{"compound": "Nb3Zn2", "space_group": "I4/mmm", "method": "r²SCAN", "formation energy [eV per atom]": 0.05}
{"compound": "BaAuAl6", "space_group": "P4/mmm", "method": "PET-OMAD-S (machine-learned potential)", "lowest optical phonon at the zone centre (negative if imaginary) [cm⁻¹]": 69.30}
{"compound": "CsKSeS", "space_group": "P3m1", "method": "WC", "formation energy [eV per atom]": -0.95}
{"compound": "BaAs2B2O7", "space_group": "R32", "method": "mTASK", "theoretical smallest direct gap [eV]": 5.652}
{"compound": "InGaPAs", "space_group": "R3m", "system": "ε_biax = -1.5% in the (0001) plane", "method": "r²SCAN", "remark": "without LO-TO splitting", "highest zone-center phonon [cm⁻¹]": 363}
{"compound": "RbLiTl2BrCl3", "space_group": "Pm", "method": "r²SCAN", "electron effective mass [electron masses]": 0.84}
{"compound": "RbInO2", "space_group": "R-3m", "method": "r2SCAN+rVV10", "volume [Å³ per atom]": 15.4}
{"compound": "Ta3V3Se4", "space_group": "Amm2", "method": "HSE06", "theoretical band gap [eV]": 0.00}